amorphous SiO2 surface bearing 4.1 OH groups per nm², reaction O-[C3H9Si]* + Hf(NO3)4 → O-Hf(NO3)3* + [C3H9Si]NO3 at a full inhibitor layer of (dimethylamino)trimethylsilane (bound by SiMe3(NMe2) + H* → SiC3H9* + C2H7N; 2.8 per nm²), 1.45 nm² cell / r2SCAN+rVV10 (remark: one patch of a glass that a learned potential made; the slab has a lower form) / smaller reactive Si-O separation at the transition state 2.00 Å / longer reacting Si-O distance at the transition state 2.40 Å / shortest reacting Hf–O distance at the TS (of 3) 2.09 Å / TS Hf–O distance (reacting, longest of 3) 3.31 Å